First-principles data

DFT (PBE) gives YScTaNbO8 (P2) (remark: doubtful: it includes the strain energy of another functional's geometry) an alloy formation enthalpy from the P2 parent compounds YScTa₂O₈ and YScNb₂O₈ of -3.531 meV atom⁻¹.